First-principles data

formula	symmetry	theory	result
triclinic Ni2Zn13	P-1	r2SCAN	mean Bader effective charge Q_B of Ni -0.36 e; mean Bader effective charge Q_B of Zn 0.06 e
orthorhombic ordered BaGe0.5Si1.5	Fmmm	r2SCAN	Re ε_r at 633 nm wavelength -3.8; dielectric loss factor ε″ at 633 nm wavelength 8.8
C9H8BrIOSe	P21	r2SCAN+rVV10	Br NQCC (absolute value) 543 MHz; maximum bromine nuclear quadrupole resonance (NQR) frequency 272 MHz
trigonal V10Si6N	P-31m	r2SCAN	net magnetic moment μ 0.10 μB/atom
tetragonal Sr2Ir4ZnGe3	P-4m2	r2SCAN	shear modulus G 54.4 GPa; tensile modulus 144 GPa; transverse contraction ratio 0.33; ρ_calc 10.9 g/cm3; B 137 GPa; universal elastic anisotropy (A_U) 0.10
hexagonal SmMgGa	P-62m	r2SCAN	first-neighbor distance r(Mg–Ga) 2.85 Å; first-neighbor distance r(Sm–Ga) 3.13 Å
Ba2Pd6InGe	C2/m	r2SCAN	D(E_F) 0.36 per eV per atom
Y6GaSi2	Immm	r2SCAN	formation energy -0.61 eV per atom
orthorhombic Sc2Zn3Ge	Fmmm	r2SCAN	mean Bader effective charge Q_B of Sc 1.48 e; mean Bader effective charge Q_B of Zn -0.57 e; mean Bader effective charge Q_B of Ge -1.24 e
IrAuZn2	Cmmm	r2SCAN	bare Drude plasma energy 6.27 eV; minimum principal-axis bare plasma energy ħω_p,min 4.51 eV; lowest bulk plasmon energy 17.09 eV; −ε′/ε″ (633 nm) 0.17; solar absorptance of an opaque sample 39 %; T_lum (film thickness 10 nm) 28 %
RaSrLuBiO6	Pc	r2SCAN	mean Bader atomic volume of radium 24.9 Å^3; mean Bader atomic volume of strontium 17.6 Å^3; mean Bader atomic volume of lutetium 11.5 Å^3; mean Bader atomic volume of bismuth 12.3 Å^3; mean Bader atomic volume of oxygen 14.5 Å^3
YPd9Bi2	P4/mmm	r2SCAN	electric field gradient V_zz at Y 1.79 ×10²¹ V/m²; EFG asymmetry (Y) 0.00; electric field gradient V_zz at Bi 6.27 ×10²¹ V/m²; EFG asymmetry (Bi) 0.00; Bi NQCC (absolute value) 64.0 MHz; maximum bismuth nuclear quadrupole resonance (NQR) frequency 10.7 MHz